When AlZnAsS (R3m, #160) is calculated with mBEEF (remark: doubtful: the cell isn't fully relaxed), the electron band mass is 0.21 m0.
When Ru2MoCr3 (R-3m, #166) is calculated with revTPSS (remark: doubtful: it includes the strain energy of another functional's geometry), the ΔH_mix relative to Cr2Ru (Fd-3m) and Mo2Ru (Fd-3m) is 31.55 meV atom⁻¹.
When Au2Pd3Ba (P6/mmm, #191) is calculated with PBEsol, the stiffness matrix element C33 is 227.7 GPa, the stiffness matrix element C44 is 50.47 GPa, the direction-averaged Drude plasma frequency is 3.799 eV, the unscreened plasma energy in the basal plane is 3.118 eV, the c-axis Drude plasma frequency is 4.885 eV and the mean ρ0 × λ over crystal directions is 17.80 10⁻¹⁶ Ω m².
When Li3Sb (Fm-3m) (+3.6% shear strain between [110] and [001]) is calculated with AM05 (remark: without LO-TO splitting), the highest Γ-point phonon frequency is 394 cm⁻¹.
We ran r²SCAN on Pd2B (C2/m, #12) and found that its density of states within about 0.2 eV of the Fermi energy is 0.340 states/eV per atom, its direction-averaged Drude plasma frequency is 5.654 eV and its mean ρ0 × λ over crystal directions is 10.51 10⁻¹⁶ Ω m².
When Ga2CuIr2FeTi2 (P-4m2, #115) is calculated with r²SCAN, the frequency of the lowest Γ-point optical mode (negative values denote imaginary frequencies) is 93.33 cm⁻¹.
When Al3ScN4 (Pm, #6) is calculated with DD-RSH-CAM, the computed band gap is 5.47 eV.
When ZrNI (P4/nmm, #129) is calculated with TASK, the computed band gap is 2.53 eV.
We ran OFR2 on NiPtSe4 (P2/m, #10) and found that its density of states within about 0.2 eV of the Fermi energy is 0.420 states/eV per atom.
When ZrS2 (R-3m) is calculated with GW (G0W0@r2SCAN), the computed band gap is 1.76 eV. When ZrS2 (1T, P-3m1) is measured, the band gap is 1.68 eV.
When NaTlS (P4/nmm, #129) is calculated with HSE06, the cell volume per atom is 25.8 Å3/atom.
We ran r²SCAN on GaInAg2Te4 (I-4, #82) and found that its frequency of the lowest Γ-point optical mode (negative values denote imaginary frequencies) is 29.52 cm⁻¹, its average lattice thermal conductivity at 300 K is 1.919 W/(m·K), its lattice contribution to the thermal conductivity normal to the c axis at 300 K is 1.927 W/(m·K), its c-axis lattice thermal conductivity at 300 K is 1.903 W/(m·K) and its average lattice thermal conductivity of the isotopically pure crystal at 300 K is 1.926 W/(m·K).